[In(H2O)6]^3+ + CHN4^- <=> [In(CHN4)(H2O)5]^2+ + H2O (aqueous), ligand, in any protonation state: tetrazolate by ωB97M-V/SMD//B3LYP-D4 with 12 explicit outer waters plus a DLPNO-CCSD(T) correction found without them (remark: the same calculation in ωB97M-V/SMD missed its lab check; the method's mean absolute error on like measurements is 2.3 log units) → log10 of the binding constant at 25 °C 5.7
ligand exchange reaction [Hg(H2O)6]²⁺ + C2H3N3 → [Hg(C2H3N3)(H2O)5]²⁺ + H2O in water, ligand, in any protonation state: 1,2,4-triazole by r²SCAN-D4/SMD//B3LYP-D4 with no outer waters (remark: the same calculation in ωB97M-V/SMD missed its lab check; the method's mean absolute error on like measurements is 8.8 log units) → log10 of the binding constant at 25 °C 3.1
aqueous complex formation ([Mg(H2O)6]^2+ + SO4^2- = [Mg(SO4)(H2O)5] + H2O), ligand, in any protonation state: sulfate by PBE0-D3(BJ)/SMD//B3LYP-D4 with 12 explicit outer waters (remark: the same calculation in ωB97M-V/SMD missed its lab check; the method's mean absolute error on like measurements is 2.2 log units) → log10 of the binding constant at 25 °C 4.1
[Ga(H2O)6]^3+ + CH3O3S^- <=> [Ga(CH3O3S)(H2O)5]^2+ + H2O (aqueous), ligand, in any protonation state: methanesulfonate by LC-ωPBE-D3(BJ)/SMD//B3LYP-D4 with no outer waters (remark: the same calculation in ωB97M-V/SMD missed its lab check; the method's mean absolute error on like measurements is 8.8 log units) → log10 of the binding constant at 25 °C 5.0
aqueous conversion of [Cu(C2H3N3)(H2O)2]⁺ and C2H3N3 into [Cu(C2H3N3)2(H2O)]⁺ and H2O, ligand, in any protonation state: 1,2,4-triazole by r²SCAN-D4/SMD//B3LYP-D4 with 12 explicit outer waters (remark: the same calculation in ωB97M-V/SMD missed its lab check; the method's mean absolute error on like measurements is 1.9 log units; a structure keeps a stray imaginary mode) → log10 of the binding constant at 25 °C 3.9
binding of the C4H4NO2⁻ anion to [Co(H2O)6]²⁺ yielding [Co(C4H4NO2)(H2O)5]⁺ + H2O in water, ligand, in any protonation state: succinimidate by PBE0-D3(BJ)/SMD//B3LYP-D4 with 12 explicit outer waters (remark: the same calculation in ωB97M-V/SMD missed its lab check; the method's mean absolute error on like measurements is 2.2 log units; a structure keeps a stray imaginary mode) → log10 of the binding constant at 25 °C 9.1
inner-sphere complexation of [AlF(H2O)5]²⁺ with F⁻ in water to give [AlF2(H2O)4]⁺ and H2O by PBE0-D3(BJ)/SMD//B3LYP-D4 with 12 explicit outer waters (remark: the same calculation in ωB97M-V/SMD missed its lab check; the method's mean absolute error on like measurements is 2.2 log units) → log10 of the binding constant at 25 °C 5.2
binding of the C2H3N4⁻ anion to [Zn(H2O)6]²⁺ yielding [Zn(C2H3N4)(H2O)5]⁺ + H2O in water, ligand, in any protonation state: 3-amino-1,2,4-triazole by PBE0-D3(BJ)/SMD//B3LYP-D4 with 12 explicit outer waters (remark: the same calculation in ωB97M-V/SMD missed its lab check; the method's mean absolute error on like measurements is 2.2 log units) → log10 of the binding constant at 25 °C 5.7
the aqueous equilibrium [PtCl(H2O)3]⁺ + Cl⁻ ⇌ [PtCl2(H2O)2] + H2O by ωB97M-V/C-PCM//B3LYP-D4 with no outer waters (remark: the same calculation in ωB97M-V/SMD missed its lab check) → log10 of the binding constant at 25 °C 13.9
[Ru(H2O)6]^3+ + CH3O3S^- <=> [Ru(CH3O3S)(H2O)5]^2+ + H2O (aqueous), ligand, in any protonation state: methanesulfonate by ωB97M-V/C-PCM//B3LYP-D4 with no outer waters (remark: the same calculation in ωB97M-V/SMD missed its lab check) → log10 of the binding constant at 25 °C 14.0
ligand substitution reaction [In(C3H4N2)(H2O)5]³⁺ + C3H4N2 → [In(C3H4N2)2(H2O)4]³⁺ + H2O in water, ligand, in any protonation state: imidazole by LC-ωPBE-D3(BJ)/SMD//B3LYP-D4 with no outer waters (remark: the same calculation in ωB97M-V/SMD missed its lab check; the method's mean absolute error on like measurements is 8.8 log units) → log10 of the binding constant at 25 °C 5.8
displacement of 2 H2O from [SnCl2(H2O)2] by Cl⁻ to yield [SnCl3]⁻ in water by r²SCAN-D4/SMD//B3LYP-D4 with 12 explicit outer waters (remark: the same calculation in ωB97M-V/SMD missed its lab check; the method's mean absolute error on like measurements is 1.9 log units) → log10 of the binding constant at 25 °C 1.7
ligand substitution reaction [Ga(NH3)5(H2O)]³⁺ + NH3 → [Ga(NH3)6]³⁺ + H2O in water by r²SCAN-D4/SMD//B3LYP-D4 with 12 explicit outer waters (remark: the same calculation in ωB97M-V/SMD missed its lab check; the method's mean absolute error on like measurements is 1.9 log units) → log10 of the binding constant at 25 °C 1.9
the aqueous equilibrium [Cu(H2O)6]²⁺ + CN⁻ ⇌ [Cu(CN)(H2O)4]⁺ + 2 H2O, ligand, in any protonation state: cyanide by ωB97M-V/SMD//B3LYP-D4 with no outer waters (remark: this method missed its lab check; the method's mean absolute error on like measurements is 8.1 log units) → log10 of the binding constant at 25 °C 14.5, standard Gibbs energy of reaction at 25 °C -82.8 kJ/mol
the aqueous equilibrium [Au(H2O)2]⁺ + CH2N5⁻ ⇌ [Au(CH2N5)(H2O)] + H2O, ligand, in any protonation state: 5-aminotetrazolate by ωB97M-V/C-PCM//B3LYP-D4 with no outer waters (remark: the same calculation in ωB97M-V/SMD missed its lab check) → log10 of the binding constant at 25 °C 18.0
the aqueous equilibrium [Co(H2O)6]²⁺ + C3H5NO2S²⁻ ⇌ [Co(C3H5NO2S)(H2O)3] + 3 H2O, ligand, in any protonation state: L-cysteinate by PBE0-D3(BJ)/SMD//B3LYP-D4 with 12 explicit outer waters (remark: the same calculation in ωB97M-V/SMD missed its lab check; the method's mean absolute error on like measurements is 2.2 log units) → log10 of the binding constant at 25 °C 14.1
aqueous equilibrium [Ce(H2O)9]⁴⁺ + H3SiO4⁻ ⇌ [Ce(H3SiO4)(H2O)7]³⁺ + 2 H2O, ligand, in any protonation state: silicate by PBE0-D3(BJ)/SMD//B3LYP-D4 with 12 explicit outer waters (remark: the same calculation in ωB97M-V/SMD missed its lab check; the method's mean absolute error on like measurements is 2.2 log units) → log10 of the binding constant at 25 °C 10.5
ligand substitution reaction [Bi(NH3)(H2O)7]³⁺ + NH3 → [Bi(NH3)2(H2O)6]³⁺ + H2O in water by PBE0-D3(BJ)/SMD//B3LYP-D4 with no outer waters (remark: the same calculation in ωB97M-V/SMD missed its lab check; the method's mean absolute error on like measurements is 8.8 log units) → log10 of the binding constant at 25 °C 5.7
Br⁻ binding to [Ru(H2O)6]³⁺ in water to give [RuBr(H2O)5]²⁺ and H2O by r²SCAN-D4/SMD//B3LYP-D4 with no outer waters (remark: the same calculation in ωB97M-V/SMD missed its lab check; the method's mean absolute error on like measurements is 8.8 log units) → log10 of the binding constant at 25 °C 13.9
[Cr(H2O)6]^3+ + CH2N5^- <=> [Cr(CH3N5)(OH)(H2O)4]^2+ + H2O (aqueous), ligand, in any protonation state: 5-aminotetrazolate by ωB97M-V/SMD//B3LYP-D4 with 12 explicit outer waters (remark: this method missed its lab check; the method's mean absolute error on like measurements is 1.8 log units) → log10 of the binding constant at 25 °C 5.9, standard Gibbs energy of reaction at 25 °C -33.4 kJ/mol
ligand substitution reaction [Ga(NH3)(H2O)5]³⁺ + NH3 → [Ga(NH3)2(H2O)4]³⁺ + H2O in water by PBE0-D3(BJ)/SMD//B3LYP-D4 with 12 explicit outer waters (remark: the same calculation in ωB97M-V/SMD missed its lab check; the method's mean absolute error on like measurements is 2.2 log units) → log10 of the binding constant at 25 °C 4.6
ligand exchange reaction [Zn(NH3)(H2O)5]²⁺ + NH3 → [Zn(NH3)2(H2O)4]²⁺ + H2O in water by LC-ωPBE-D3(BJ)/SMD//B3LYP-D4 with no outer waters (remark: the same calculation in ωB97M-V/SMD missed its lab check; the method's mean absolute error on like measurements is 8.8 log units) → log10 of the binding constant at 25 °C 4.9
the aqueous equilibrium [Ru(H2O)6]³⁺ + C4H4O4²⁻ ⇌ [Ru(C4H5O4)(OH)(H2O)4]⁺ + H2O, ligand, in any protonation state: succinate by ωB97M-V/SMD//B3LYP-D4 with no outer waters (remark: this method missed its lab check; the method's mean absolute error on like measurements is 8.1 log units) → log10 of the binding constant at 25 °C 26.8, standard Gibbs energy of reaction at 25 °C -153.0 kJ/mol
inner-sphere complexation of [Pt(H2O)4]²⁺ with Cl⁻ in water to give [PtCl(H2O)3]⁺ and H2O by r²SCAN-D4/SMD//B3LYP-D4 with 12 explicit outer waters (remark: the same calculation in ωB97M-V/SMD missed its lab check; the method's mean absolute error on like measurements is 1.9 log units) → log10 of the binding constant at 25 °C 5.6